Computed values

Formula & System & Functional & Remark & log10 of the net rate per site in s⁻¹ at 150 °C, ignoring competing reactions & log10 of the net rate per site in s⁻¹ at 250 °C, ignoring competing reactions & log10 of the net rate per site in s⁻¹ at 350 °C, ignoring competing reactions \\
\hline
amorphous SiO2 with 4.1×10¹⁴ OH/cm² & reaction O-H* + HfCp(NMe2)3 → O-Hf(C5H5)(NMe2)2* + HNMe2 (HfCp(NMe2)3 = (cyclopentadienyl)tris(dimethylamido)hafnium) at a full inhibitor layer of (dimethylamino)dimethyl(octyl)silane (bound by SiMe2(nOct)(NMe2) + H* → SiC10H23* + C2H7N; 2.8 per nm²), 1.45 nm² periodic slab, gas held at 10 Pa & transition-state theory on optB88-vdW//r2SCAN+rVV10 & not checked against measurements; from a constrained structure, not a true saddle; one patch of a glass that a learned potential made; the final products' energy is unknown; the slab has a lower form; with estimated vibrations & -50.1 & -40.7 & -35.0 \\